Computed values

monoclinic SrGa2Ge2O8 (P21/c), vacancy on the Ga sublattice (V_{Ga}), 4e site (0.43, 0.08, 0.73) by r2SCAN with HSE06 band edges (remark: further charges may be stable) => zero-phonon line for electron capture in charge state 0 2.98 eV, Franck–Condon shift for electron capture at charge 0 1.20 eV, average phonon energy for electron capture in charge state 0 59 meV, classical ΔE_b for nonradiative electron capture at charge 0 0.66 eV, luminescence band maximum for radiative capture of an electron by the defect with charge 0 1.78 eV, PL band width W(300 K) for electron capture by the 0 state 0.69 eV
orthorhombic K2AgSbS4 (Pnn2), vacancy on the Ag sublattice (V_{Ag}), Wyckoff site 2a, (x, y, z) = (0, 0, 0.51), atomic chemical potentials minimizing the defect formation energy by r2SCAN+rVV10 with HSE06 band edges (remark: further charges may be stable) => formation energy with the Fermi level at midgap -0.08 eV
orthorhombic molybdic oxide (MoO3) (Pna21), Cu in an interstitial position (Cu_{i}) by r2SCAN with HSE06 band edges (remark: further charges may be stable) => (+3/+2) charge transition level above the VBM 1.67 eV, (+3/+2) charge transition level below the CBM 1.41 eV, (+2/+1) charge transition level above the VBM 1.90 eV, (+2/+1) charge transition level below the CBM 1.18 eV
corundum (aluminium oxide), pair made of a C substitutional on Al and a F substitutional on O (C_{Al}–F_{O}) by r2SCAN meta-GGA (remark: C_Al–F_O(-3) has rearranged away from the named sites; C_Al–F_O can rearrange into a lower defect) => metastable (-2/-3) charge transition level above the VBM 4.60 eV